According to r2SCAN+rVV10//rev-vdW-DF2, SiH3N(CH3)2 on Mo3Si(110) with Si termination and an Br precoverage of 7.4 per nm² (supercell area of 1.35 nm²) (remark: a rough estimate, and no saddle; the path's top lies elsewhere) has a penetration barrier through the adlayer, relative to the gas-phase molecule of 0.63 eV. At the rev-vdW-DF2 level, Ni(CH2CHCH2)Cp adsorbed on Si-terminated NiSi2(111) precovered with 7.8 Cl per nm² (supercell area of 1.15 nm²) (remark: a rough estimate, and no saddle; the path's top lies elsewhere) shows a penetration barrier through the adlayer, relative to the gas-phase molecule of 1.68 eV. At the rev-vdW-DF2 level, N2O adsorbed on Ir(111) precovered with 7.8 Cl per nm² (1.03 nm² cell) (remark: the search may have missed a lower arrangement of the layer; a rough estimate, and no saddle) shows a penetration barrier through the adlayer, relative to the gas-phase molecule of 0.17 eV. At the r2SCAN+rVV10//rev-vdW-DF2 level, H2 adsorbed on Ru/Si-terminated CsCl-type RuSi(110) precovered with 15.4 F per nm² (0.97 nm² cell) (remark: the layer has a lower arrangement that the search missed; the search may have missed a lower arrangement of the layer; may include a further rebuilding of the surface; the layer is metastable; a rough estimate, and no saddle) shows a penetration barrier through the adlayer, relative to the gas-phase molecule of 0.89 eV.